First-principles data

Ag2Tl2SeS [I-4m2, no. 119]
functional: r²SCAN
hole mass (harmonic mean over directions): 0.653 m_e
energy relative to the P4mm order: -1.802 meV/atom

SnSrN2O8 [C2/m, no. 12]
functional: HSE06
remark: doubtful
hole mass (harmonic mean over directions): 2.061 m_e

AlZn2NaSe4 [P1, no. 1]
functional: N12
hole mass (harmonic mean over directions): 0.616 m_e
energy relative to the I-42m order: 24.87 meV/atom

CaSr4S5 [I4/mmm, no. 139]
functional: MS2
hole mass (harmonic mean over directions): 0.577 m_e

Ga4SnS7 [Pc, no. 7], -1% biaxial strain parallel to (001)
functional: PBEsol
hole mass (harmonic mean over directions): 1.135 m_e
energy relative to the unstrained cell: 1.395 meV/atom
mean in-plane stress, positive in tension: -0.862 GPa

SnMg3Se2Te2 [R3m, no. 160]
functional: r²SCAN
hole mass (harmonic mean over directions): 0.499 m_e

SnMg2Se4 [I-42m, no. 121]
functional: PBEsol
hole mass (harmonic mean over directions): 0.526 m_e
shear modulus (Hill average): 10.83 GPa
Young's modulus (Hill average): 28.31 GPa
elastic constant C11: 32.59 GPa
elastic constant C12: 15.09 GPa

C2H12F6N6Ti [C2/m, no. 12], +2.4% biaxial strain parallel to (001)
functional: rVV10
remark: doubtful
hole mass (harmonic mean over directions): 2.311 m_e

Hf2Ti2SnS10 [C2/m], +0.8% biaxial strain in the (100) plane
functional: rev-vdW-DF2
hole mass (harmonic mean over directions): 0.671 m_e
energy relative to the unstrained cell: 0.664 meV/atom
mean in-plane stress, positive in tension: 0.762 GPa

C8H20Cu2I2N4S4 [P-1], at 1 GPa
functional: rVV10
remark: doubtful
hole mass (harmonic mean over directions): 3.644 m_e

Sc2Sr3O6 [I4/mmm, no. 139], +2.25% shear deformation between [100] and [001]
functional: optB88-vdW
hole mass (harmonic mean over directions): 1.290 m_e
energy relative to the unstrained cell: 1.162 meV/atom
shear stress: 1.100 GPa

Cs2PbBr4 [C2/m]
functional: PBEsol
remark: doubtful
hole mass (harmonic mean over directions): 1.819 m_e

CS14 [R-3m, no. 166], at a pressure of 1 GPa
functional: rev-vdW-DF2
hole mass (harmonic mean over directions): 2.925 m_e

HgCd3S4 [Pmm2, no. 25]
functional: PBEsol
hole mass (harmonic mean over directions): 0.196 m_e

Ba2AuS2Br [R-3m]
functional: vdW-DF
hole mass (harmonic mean over directions): 3.073 m_e

XeC2O4F2 [C2/m, no. 12]
functional: rMS-RPBEl
remark: doubtful
hole mass (harmonic mean over directions): 5.610 m_e

CsCl-type barium monoxide [Pm-3m, no. 221]
functional: PBEsol
hole mass (harmonic mean over directions): 0.837 m_e

HfAu3NaTe4 [P-43m, no. 215], +1.2% biaxial strain parallel to (001)
functional: TPSS
hole mass (harmonic mean over directions): 0.341 m_e

AsOF [Cc], +3% biaxial strain in the (100) plane
functional: PBEsol+D3(BJ)
hole mass (harmonic mean over directions): 1.670 m_e

fergusonite LaNbO4 [C2/c], +2.25% shear strain between [100] and [010]
functional: PBEsol
remark: doubtful
hole mass (harmonic mean over directions): 1.913 m_e

C6H4F4I2N2 [P-1, no. 2]
functional: rVV10
remark: doubtful
hole mass (harmonic mean over directions): 1.417 m_e

PbTl2Ge2Te4 [C2/m, no. 12]
functional: r²SCAN
hole mass (harmonic mean over directions): 0.335 m_e

LiYBaS3 [P21/m, no. 11]
functional: LAK
remark: doubtful
hole mass (harmonic mean over directions): 1.123 m_e

YCsS2 [R-3m, no. 166]
functional: WC
hole mass (harmonic mean over directions): 0.562 m_e

C5H4N2O3S2 [P-1, no. 2], at a pressure of 2 GPa
functional: r²SCAN+D3(BJ)
hole mass (harmonic mean over directions): 1.593 m_e

AlInPAs [P3m1, no. 156]
functional: PBEsol
hole mass (harmonic mean over directions): 0.178 m_e
shear modulus (Hill average): 33.62 GPa
Young's modulus (Hill average): 86.71 GPa
elastic constant C11: 116.2 GPa
elastic constant C12: 48.60 GPa

C4H20B4Cl2N2O6 [P-1, no. 2]
functional: rVV10
remark: doubtful
hole mass (harmonic mean over directions): 6.998 m_e

GaB2P3 [Imm2, no. 44]
functional: PBEsol+D3(BJ)
hole mass (harmonic mean over directions): 0.275 m_e

ZnNaRbO2 [C2/c, no. 15]
functional: PBEsol
hole mass (harmonic mean over directions): 1.418 m_e

Ta2AuCuAg4Te8 [I-4m2, no. 119]
functional: r²SCAN
hole mass (harmonic mean over directions): 0.441 m_e

CaSrBa2P2O [Cmme, no. 67]
functional: AM05
hole mass (harmonic mean over directions): 0.268 m_e
energy relative to the Immm order: -7.635 meV/atom

C18H10F2N2 [P21/c, no. 14]
functional: HISS
remark: doubtful
hole mass (harmonic mean over directions): 5.529 m_e